Relaxed structures from a DFT study of a recoiling Sb atom in Sb2Te3; tetradymite structure, bonded to 6 Te, 140-atom cell at 0 K, at r2SCAN+rVV10's lattice, 24° from pointing at a bonded neighbour, on a line that passes 1.3 Å from the Te atom 2.9 Å ahead

They can include metastable forms, forms that only their symmetry keeps from distorting, and reference structures, such as a clean host or a free molecule. Many lattices were held, and may come from another functional. Learned potentials proposed many of the starting structures, and made any amorphous part.

A supercell after a recoil (56 Sb and 84 Te atoms), relaxed in r2SCAN:
140
Lattice="-10.7144 -8.6604 -10.3616 -6.4286 13.6091 -10.3616 8.5715 -12.3719 -10.3616" pbc="T T T"
Te -6.431 -6.26 -27.544
Sb -8.415 -4.982 -25.449
Te -4.333 -14.933 -24.517
Te -6.458 -11.185 -24.461
Te -6.124 -3.569 -24.495
Te -8.574 -7.688 -24.448
Te -4.304 -7.459 -24.421
Te -2.152 -3.776 -24.419
Te -12.936 -0.011 -24.325
Te -10.701 -3.745 -24.075
Sb -4.336 -12.467 -22.858
Sb -2.176 -1.313 -22.79
Sb -2.148 -8.747 -22.728
Sb -4.287 -5.047 -22.666
Sb -6.39 -8.618 -22.624
Sb -6.461 -1.335 -22.435
Sb -10.55 -1.245 -22.149
Te -2.136 -13.655 -20.843
Te -4.291 -9.977 -20.797
Te -2.128 -6.262 -20.767
Te -6.483 -6.213 -20.8
Te -2.159 1.143 -20.752
Te -8.543 -2.692 -20.73
Te -0.016 -2.575 -20.746
Te -4.281 -2.546 -20.712
Te -6.493 1.164 -20.68
Te -10.7 1.258 -20.623
Sb -4.383 -14.868 -19.134
Sb -2.173 -18.734 -18.988
Sb 0.064 -14.841 -18.964
Sb -6.534 -11.149 -18.855
Sb -4.411 -7.443 -18.92
Sb -15.022 3.532 -18.858
Sb -2.215 3.544 -18.912
Sb -2.13 -11.148 -18.825
Sb -8.596 -7.416 -18.787
Sb 2.106 -3.801 -18.834
Sb -0.034 -0.163 -18.838
Sb -0.055 -7.532 -18.749
Sb -2.134 -3.809 -18.732
Sb -4.394 -0.116 -18.673
Sb -10.694 -3.61 -18.587
Sb -6.425 -3.637 -18.567
Sb -12.801 -0.107 -18.564
Sb -6.543 3.631 -18.644
Sb -10.649 3.694 -18.54
Te -2.138 -16.16 -17.268
Te -4.324 -12.407 -17.213
Te -0.019 2.376 -17.192
Te -0.037 -12.457 -17.089
Te -6.461 -8.705 -17.133
Te -2.178 -8.742 -17.113
Te -4.292 -5.067 -17.072
Te -0.009 -5.047 -17.071
Te 2.141 -1.375 -17.133
Te -2.13 -1.325 -17.07
Te -4.314 2.397 -17.059
Te -6.437 6.185 -17.07
Te 2.094 -8.755 -17.007
Te -8.573 -4.971 -16.986
Te -6.453 -1.259 -17.022
Te -10.66 -1.225 -17.04
Te -12.868 2.416 -16.992
Te -8.582 2.405 -17.045
Te -10.742 6.236 -17.029
Sb -4.357 -15.041 -15.444
Te -4.282 -2.538 -14.157
Te -6.448 1.18 -14.157
Te -8.561 -9.975 -14.073
Te 4.23 -10.001 -14.079
Te -10.74 -6.271 -14.116
Te -6.424 -6.262 -14.087
Te -2.157 -6.25 -14.068
Te 2.078 -6.256 -14.109
Te -8.575 -2.529 -14.147
Te -0.029 -2.484 -14.107
Te -10.724 1.184 -14.126
Te -2.164 1.239 -14.06
Te -8.611 4.909 -14.115
Te -4.309 4.887 -14.068
Te -6.422 8.569 -14.089
Te 2.065 -13.682 -13.974
Te -0.052 -9.967 -13.993
Te -4.273 -9.947 -13.991
Te -2.12 -13.634 -13.875
Sb 6.362 -11.242 -12.474
Sb 4.222 -7.556 -12.452
Sb -10.75 -3.794 -12.494
Sb -2.161 -3.721 -12.48
Sb 2.096 -3.725 -12.505
Sb -4.276 -0.059 -12.459
Sb -8.554 -7.55 -12.41
Sb -6.447 -3.783 -12.432
Sb -8.577 -0.052 -12.446
Sb -6.483 3.652 -12.44
Sb -8.575 7.321 -12.387
Sb -6.371 11.022 -12.425
Sb -4.289 -7.46 -12.324
Sb -0.022 -7.485 -12.35
Sb -4.328 7.279 -12.326
Sb 1.99 -11.27 -12.226
Sb -6.302 -11.17 -12.195
Sb -2.167 -11.114 -12.207
Sb -0.068 0.081 -12.244
Sb -2.335 3.587 -12.179
Te 6.387 -8.75 -10.476
Te -8.567 -4.992 -10.456
Te 4.218 -4.981 -10.464
Te -2.165 -1.252 -10.459
Te -6.439 -8.702 -10.402
Te 2.112 -8.71 -10.399
Te -4.281 -4.964 -10.4
Te -0.05 -4.968 -10.385
Te -6.422 -1.276 -10.425
Te 2.109 -1.245 -10.402
Te -8.582 2.403 -10.425
Te -4.363 2.389 -10.428
Te 0.003 2.481 -10.415
Te -6.448 6.064 -10.42
Te -4.302 9.819 -10.389
Te -6.436 13.485 -10.419
Te -2.165 -8.675 -10.337
Te -2.186 6.125 -10.293
Sb -6.388 -6.152 -8.481
Sb 2 -6.182 -8.526
Sb -2.063 1.267 -8.529
Sb -2.155 -6.163 -8.397
Sb -4.281 -2.458 -8.397
Sb -0.015 -2.464 -8.424
Sb -6.465 1.145 -8.285
Sb -4.309 4.886 -8.308
Te 4.233 -7.497 -6.881
Te -6.4 -3.7 -6.797
Te 2.097 -3.721 -6.764
Te -2.138 -3.716 -6.699
Te -4.303 -0.037 -6.699
Te -0.019 0.005 -6.743
Te -2.147 3.632 -6.697
Te -4.346 7.332 -6.663
Te -2.168 -1.329 -3.764
